Calculations on ZnCd3Se2S2 (Pm) with PET-OMat-S (machine-learned potential) yield an enthalpy of mixing ΔH$_{mix}$ from the Pmn21 end members Zn$_2$SeS and Cd$_2$SeS of 17.55 meV/atom.